{"compound": "gaseous InCl3(NHMe2)", "system": "name: trichloro(dimethylamine)indium", "method": "binary-encounter-Bethe (BEB) theory on Hartree-Fock orbitals with an ωB97M-V threshold", "remark": "this method missed its lab check", "σ_max (total electron-impact ionization) [Å²]": 20.3}
{"compound": "a-Ga-Zn-O (cation ratio Ga:Zn = 5:1)", "system": "Zn atom (bonded to 4 O; 3.62 Å from the defect) at an O vacancy holding one H (charge +1; as H on metal; the missing O was bonded to 3 Ga and 1 Zn; nearest metals Ga at 1.7 Å, Ga at 2.1 Å, Ga at 2.3 Å, Zn at 2.8 Å and Ga at 3.5 Å)", "method": "HSE06 on r²SCAN geometries", "remark": "such values missed their lab check; a learned potential made the glass", "⁶⁷Zn quadrupole coupling constant (C_Q) [MHz]": -15.4}
{"compound": "AlN(0001), with three F for every four top Al atoms", "system": "surface Al atom (bonded to 3 N; 2.0 Å below the adsorbate-free surface's top heavy atom) beside reacted ZnEt2 (split into C2H5Zn (on F) and C2H5 (on Al)), coverage 1.00 per nm²", "method": "r²SCAN ΔSCF on r²SCAN+rVV10 geometries", "remark": "its lab check passed, but had no case like this; the slab has an unscreened polarization field; other products may be lower; less sure, as electrons probably drifted into a level that the hole pulls down", "final-state contribution to the Al 2p3/2 core-level shift relative to the substrate peak [eV]": 0.17}
{"compound": "CH3C(CH3)NH adsorbed on Al-terminated Ni2Al3(10-11)", "method": "detailed balance with unit sticking on rev-vdW-DF2", "remark": "this method missed its lab check on binding energies", "base-10 logarithm of the desorption rate constant in s⁻¹ at 200 °C": -5.4, "base-10 logarithm of the desorption rate constant in s⁻¹ at 300 °C": -1.2, "base-10 logarithm of the desorption rate constant in s⁻¹ at 400 °C": 1.7}
{"compound": "isolated W adatom at the B-type step (triangular microfacet) on Os(0001)", "method": "transition-state theory on r²SCAN+rVV10", "remark": "this method missed its lab check on barriers", "per-path rate constant for interlayer hopping down the step at 25 °C [s⁻¹]": 0.00022, "per-path rate constant for interlayer hopping down the step at 100 °C [s⁻¹]": 0.38, "per-path rate constant for interlayer hopping down the step at 250 °C [s⁻¹]": 1900, "per-path rate constant for interlayer hopping down the step at 400 °C [s⁻¹]": 210000}
{"compound": "divanadium nitride", "space_group": "P-31m", "system": "Li diffusion via vacancies, substituting for V, as a complex with a vacant V site", "method": "r2SCAN", "remark": "not checked against measurements; a structure wasn't relaxed in its final electronic state; activation energies built on it missed their lab check", "in-plane migration barrier, (001) plane [eV]": 2.94, "upper limit on the migration energy for diffusion in all three dimensions [eV]": 3.04, "highest saddle-point energy for solute jumps, relative to the most stable solute–vacancy pair [eV]": 1.49}
{"compound": "titanium disilicide", "space_group": "Cmcm", "system": "B trapped at a vacancy of Ti", "method": "r2SCAN", "remark": "not checked against measurements", "log₁₀(N_vac/N_host) for a trapped B fraction of 0.5 at T = 100 °C": -12.0, "log₁₀(N_vac/N_host) for a trapped B fraction of 0.5 at T = 400 °C": -7.3, "log₁₀(N_vac/N_host) for a trapped B fraction of 0.5 at T = 800 °C": -5.2}
{"compound": "Si2H6 adsorbed on Mo(321) precovered with 5.4 Si per nm²", "system": "1.11 nm² cell", "method": "rev-vdW-DF2", "remark": "this method missed its lab check on clean surfaces; an adsorbate has partly split; it may split as it lands", "adsorption energy ΔE_ads (exothermic negative) [eV]": -2.98}
{"compound": "V_N with H added near the fully strained Al0.25Ga0.75N/GaN(0001) interface", "system": "1.6 Å into the Al0.25Ga0.75N from interface 2, the N face, (000-1), of GaN against Al0.25Ga0.75N", "method": "HSE06", "remark": "one site in one model; not checked against measurements", "binding energy of H relative to a free H atom (positive if bound), charge state +1 before and after binding [eV]": 1.35, "binding energy of H relative to a free H atom (positive if bound), charge state 0 before and after binding [eV]": 2.44, "BE w.r.t. free H atom (positive = bound, EF at GaN CB edge) [eV]": 2.44}
{"compound": "Sb interstitial in a-Ti42Si8N50", "system": "geometry-optimized from the largest cavities, site average", "method": "RPBE on r²SCAN geometries", "remark": "the same calculation in r2SCAN missed its lab check; a learned potential made the glass; the glass settled further at some sites; single hops understate the barrier to diffusion", "migration barrier of the lowest-energy single hop, relative to its starting site [eV]": 2.30, "insertion energy at the transition state of the easiest hop, with respect to bulk Sb [eV]": 3.03}
{"compound": "amorphous In-Ga-Zn-O (In:Ga:Zn = 4:2:3)", "system": "Zn atom (neighbours O at 1.91, 1.97, 1.99 and 2.00 Å; nearest metal Ga at 2.97 Å; 3.87 Å from the defect) at an O vacancy holding one H (charge 0; as H on metal; the missing O was bonded to 1 In, 1 Ga and 1 Zn; nearest metals Ga at 2.1 Å, Zn at 2.2 Å, In at 2.5 Å, Zn at 3.0 Å and Zn at 3.5 Å)", "method": "r2SCAN", "remark": "not checked against measurements; a learned potential made the glass; it may ionize in a larger cell; the isotropic part lacks core polarization; this form is never the stable one in HSE06", "⁶⁷Zn isotropic hyperfine parameter A_iso [MHz]": 16.9, "smallest-magnitude ⁶⁷Zn A-tensor principal component [MHz]": 15.8, "⁶⁷Zn hyperfine principal value (intermediate in magnitude) [MHz]": 16.2, "largest-magnitude ⁶⁷Zn A-tensor principal component [MHz]": 18.8}
{"compound": "second transition state in the aqueous cleavage of the Zn-O bond of Zn(OH)(H2O)2-OIn(OH)2(H2O) (a cluster model of an oxide of In, Ga, Zn or Sn, such as IGZO or ITO) by H2O2 (keeping its O-O bond)", "system": "3 further explicit waters, etchant at 1 mol/L, a path on which the metal first binds the new group; at this point: H transfer", "method": "ωB97M-V/SMD//B3LYP-D4", "Zn(central)–O(leaving) Wiberg index": 0.14, "charge of the central Zn in Knizia's intrinsic atomic orbital scheme [e]": 1.56, "IAO-derived partial atomic charge on the O being displaced [e]": -1.02}
{"compound": "monoclinic hafnium(IV) oxide", "system": "Y_Hf-Cu_i associate, charge +1, spin 1/2, about C1 symmetry, nucleus: Hf with 7 O at 2.05 to 2.20 Å and 1 Cu at 2.55 Å, 2.55 Å from the atom with the most spin", "method": "HSE06", "spin-up minus spin-down electron count in the atom's Voronoi cell [electrons]": -0.005, "Nd↑ − Nd↓ in the atom's PAW sphere [electrons]": -0.004}
{"compound": "amorphous In-Ga-Zn oxide (In:Ga:Zn = 1:1:2)", "system": "11 O atoms (those within 4 Å of the defect) at an O vacancy holding one H (charge -1; as H on metal; the missing O was bonded to 2 In and 2 Zn; nearest metals Zn at 1.9 Å, In at 2.1 Å, Zn at 2.7 Å, In at 3.0 Å and Ga at 3.2 Å)", "method": "r2SCAN", "remark": "not checked against measurements; a learned potential made the glass; metals trap two of the electrons, and in HSE06 such forms are almost never as stable as charge +1; without the cell's charged background, about 0.2 eV higher per unit of positive charge", "average initial-state O 1s core-level binding energy shift relative to the same atoms in the defect-free structure [eV]": 0.13}
{"compound": "OH adsorbed on Ru/Si-terminated CsCl-type RuSi(110) precovered with 14.4 Si per nm²", "system": "0.97 nm² cell", "method": "rev-vdW-DF2", "remark": "the surface itself rearranges; an adsorbed state may be short-lived", "minimum bond length from adsorbed-species oxygen to surface silicon [Å]": 1.67, "d(O–H) in the adsorbate [Å]": 0.97}
{"compound": "slab model of the orthorhombic Pca21 Hf0.5Zr0.5O2 (001) surface (free-standing, 6 cation layers)", "system": "polarization along c, alternating Hf and Zr planes, 1×2 surface cell, 2 × (OH⁻ on +P, H⁺ on −P), 2 Ga on Hf sites and 1 O vacancy per 53 Å² cell, dopants in the surface cation layer on the −P side", "method": "r²SCAN+rVV10", "remark": "not checked against measurements; includes a lasting rearrangement of the host", "average bond-vector distortion on doping, cation layer 1 counted from the P⁺ face [Å]": 0.00, "average bond-vector distortion on doping, cation layer 2 counted from the P⁺ face [Å]": 0.01, "average bond-vector distortion on doping, cation layer 3 counted from the P⁺ face [Å]": 0.02, "average bond-vector distortion on doping, cation layer 4 counted from the P⁺ face [Å]": 0.06, "average bond-vector distortion on doping, cation layer 5 counted from the P⁺ face [Å]": 0.19, "average bond-vector distortion on doping, cation layer 6 counted from the P⁺ face [Å]": 0.67}
{"compound": "a-In-Zn-O (cation ratio In:Zn = 1:1)", "system": "H atom (of a hydroxyl; nearest O at 0.986 and 1.68 Å; its O has Zn at 2.18 Å (which has 5 O), In at 2.24 Å (5 O), In at 2.25 Å (5 O)) at interstitial H (charge +1; as a hydroxyl; nearest metals Zn at 2.3 Å, Zn at 2.3 Å, Zn at 2.6 Å, In at 2.6 Å and In at 2.8 Å)", "method": "HSE06 on r²SCAN geometries", "remark": "such values missed their lab check, which had only other elements; a learned potential made the glass", "²H quadrupole coupling C_Q (eQV_zz/h) [MHz]": 0.224, "ηQ": 0.03}
{"compound": "nitrogen-substituted Hf0.5Zr0.5O2 in the antipolar orthorhombic Pbca structure (3.12% of anion sites substituted, compensating vacancies on 1.56% of oxygen sites)", "system": "Hf16Zr16O61N2 SQS supercell, one configuration, matched to the polar phase's (001) plane at 0% biaxial strain, own lowest-energy orientation", "method": "r²SCAN+rVV10", "remark": "not checked against measurements", "computed band gap Eg (counting any defect levels) [eV]": 3.6}
{"compound": "bare Ni(111)", "system": "ordered monolayer of the phosphonic acid C11H25O3P (R-PO(OH)2 → RPO3H* + ½ H2, R = undecyl)", "method": "optB88-vdW on rev-vdW-DF2 geometries", "remark": "this kind of calculation missed its lab check", "grafting density σ with minimum energy per molecule (σ = 3.21, 3.85 or 4.81) [molecules/nm²]": 4.81}
{"compound": "hexagonal La2O3", "space_group": "P-3m1", "system": "Ni on La's site, net spin 5 μB at charge +2 and 4 μB at charge +1", "method": "HISS", "remark": "the same atoms are lower as another defect; the spin is unsure; such values missed their lab check", "photoluminescence linewidth at 0 K for recombination of a conduction-band electron with the defect in charge state +2 [eV]": 0.48}
{"compound": "gas-phase dissociative electron attachment e⁻ + LaCl3(NMe3) → LaCl2(NMe3) + Cl⁻", "method": "B2GP-PLYP-D3(BJ)//ωB97X-D3(BJ)", "remark": "not checked against measurements", "0 K thermochemical threshold energy [eV]": 2.19}
{"compound": "bare WC(0001), ending in W", "system": "ordered monolayer of the phosphonic acid C12H27O3P (R-PO(OH)2 → RPO3H* + ½ H2, R = dodecyl), areal density 3.42 nm⁻², 1-molecule supercell", "method": "optB88-vdW on rev-vdW-DF2 geometries", "remark": "not checked against measurements; noisy by about 0.05 eV", "substrate work function before coating [eV]": 5.08}
{"compound": "gaseous GeMeF", "system": "name: fluoro(methyl)germanium", "method": "binary-encounter-Bethe (BEB) theory on G0W0 levels//ωB97X-D3(BJ)", "remark": "not checked against measurements", "total electron-impact ionization cross section at 10 eV [Å²]": 0.105, "total electron-impact ionization cross section at 12 eV [Å²]": 0.454, "total electron-impact ionization cross section at 15 eV [Å²]": 1.08, "total electron-impact ionization cross section at 20 eV [Å²]": 2.78, "total electron-impact ionization cross section at 30 eV [Å²]": 5.20, "total electron-impact ionization cross section at 50 eV [Å²]": 7.19}
{"compound": "gaseous BCl(NH2)", "system": "name: amidochloroboron", "method": "G0W0@ωB97X-D3(BJ)//ωB97X-D3(BJ)", "remark": "not checked against measurements", "BE of occupied level 1 (levels counted from the highest, degeneracies grouped) [eV]": 8.5, "BE of occupied level 2 (levels counted from the highest, degeneracies grouped) [eV]": 11.3, "BE of occupied level 3 (levels counted from the highest, degeneracies grouped) [eV]": 12.1, "BE of occupied level 4 (levels counted from the highest, degeneracies grouped) [eV]": 12.5, "BE of occupied level 5 (levels counted from the highest, degeneracies grouped) [eV]": 13.0, "BE of occupied level 6 (levels counted from the highest, degeneracies grouped) [eV]": 14.7}
{"compound": "Ta", "space_group": "Im-3m", "system": "Li migration by the interstitial mechanism", "method": "optB86b-vdW on r²SCAN geometries", "remark": "the same calculation in r2SCAN missed its lab check", "highest saddle-point energy relative to the substitutional solute [eV]": 2.47}
{"compound": "titanium aluminum carbide Ti2AlC", "space_group": "P63/mmc", "system": "cleavage on the (11-20) plane, MAX-phase structure, cut between atomic planes 1.53 Å apart, with Ti, Al and C outermost on both sides", "method": "PBEsol on rescaled r²SCAN geometries", "remark": "not checked against measurements", "sum of the unrelaxed surface energies of the two cleavage faces (γ1 + γ2) [J m⁻²]": 5.74, "maximum traction under rigid separation (estimated at the r2SCAN peak-traction opening) [GPa]": 36.4}
{"compound": "AlAs", "space_group": "F-43m", "system": "Be on Al's site at the As core of the 90° Shockley partial, Burgers vector 1/6⟨112⟩, line along ⟨110⟩, glide plane (111), core structure: glide set, with the double-period reconstruction, one defect per 16.1 Å of line", "method": "dielectric-dependent r²SCAN hybrid on r²SCAN geometries", "remark": "the same calculation in r2SCAN missed its lab check in Si; includes the potential of a charged line, which depends on the cell", "Eb to the dislocation (q = -1, Eb > 0 attractive) [eV]": 0.57}
{"compound": "amorphous In-Ga-Zn-O (In:Ga:Zn = 2:3:1)", "system": "O atom (neighbours Zn at 1.96 Å (which has 4 O), In at 2.06 Å (5 O), In at 2.10 Å (5 O); 2.63 Å from the defect) at an O vacancy (charge 0; the missing O was bonded to 2 Ga and 1 Zn; nearest metals Ga at 1.5 Å, Zn at 1.8 Å, In at 2.5 Å, Ga at 3.0 Å and Zn at 3.2 Å)", "method": "r2SCAN", "remark": "such values missed their lab check; a learned potential made the glass", "¹⁷O C_Q [MHz]": 4.45, "ηQ": 0.75}
{"compound": "oxygen adatom on CH2CHCH2-precovered ruthenium (0001) (2.9 × 10¹⁴ CH2CHCH2 per cm²)", "system": "surface cell area 1.02 nm²", "method": "rev-vdW-DF2", "remark": "this method missed its lab check on clean surfaces", "energy of formation from H2O(g) and H2(g) [eV]": -0.64, "ΔE_ads relative to the clean surface (positive = weaker adsorption) [eV]": -0.01}
{"compound": "monoclinic zirconium(IV) oxide", "system": "Nb_Zr-O_i associate, charge 0, spin 1/2, about C1 symmetry, nucleus: O with 1 O at 2.03 Å and 3 Zr at 2.10 to 2.21 Å, 2.03 Å from the atom with the most spin", "method": "DD-PBE0 on HSE06 geometries", "remark": "this charge is never the stable one", "¹⁷O Fermi contact term [MHz]": -48.0, "uniaxial hyperfine constant b of the oxygen-17 nucleus (A∥ = a + 2b) [MHz]": -67.1, "¹⁷O quadrupolar coupling constant CQ [MHz]": -4.33, "spin-up minus spin-down electron count in the atom's Voronoi cell [electrons]": 0.401}
{"compound": "near-interface C_O after H addition in a stack of amorphous Al2O3 on (001)-oriented bixbyite In2O3", "system": "2.5 Å inside the bixbyite In2O3 layer, measured from interface 1", "method": "HSE06", "remark": "one site in one model; the defect moves or rebonds away from this site; an unsure charge correction; the passivant doesn't stay bonded at the defect; includes a wider rearrangement of the stack; its depth differs with its charge; not checked against measurements", "energy of the passivation reaction (products minus reactants), with the atomic chemical potential set by H2 molecules and EF at the centre of the gap of bixbyite In2O3 [eV]": -2.47}
{"compound": "bare, unpassivated (101) surface of the anatase polymorph of TiO2", "system": "surface O atom (bonded to 2 Ti, and to In of the adsorbate; level with the adsorbate-free surface's top heavy atom) beside intact adsorbed InMe3, adsorbate coverage of 0.86 per nm²", "method": "r²SCAN on r²SCAN+rVV10 geometries", "Bader effective charge of oxygen in the ground state [e]": -1.13, "Bader charge of O with the core hole (hole charge included) [e]": -0.73}